[r²SCAN] In-Sn compound In4Sn3 [R-3m]: volume = 28.6 Å^3/atom